| crystal | case | method | remark | result |
|---|---|---|---|---|
| reaction HiPr-amd* → iPr-amd* + H* on Al/Ni-terminated NiAl(110) | HiPr-amd: N,N'-diisopropylacetamidine, iPr-amd: N,N'-diisopropylacetamidinate | r²SCAN+rVV10//rev-vdW-DF2 | the same calculation in rev-vdW-DF2 missed its lab check | activation barrier from the adsorbed reactant 0.56 eV; energy of the transition state relative to the gas-phase reactant -0.91 eV |
| Si + Cd system (two neutral atoms in free space) | best candidate found for the electronic ground state | scalar-relativistic r²SCAN | - | highest occupied orbital energy (0.5 Å apart) -6.33 eV; highest occupied orbital energy (0.6 Å apart) -6.41 eV; highest occupied orbital energy (0.7 Å apart) -6.91 eV; highest occupied orbital energy (0.8 Å apart) -6.26 eV; highest occupied orbital energy (0.9 Å apart) -5.44 eV; highest occupied orbital energy (1 Å apart) -5.27 eV |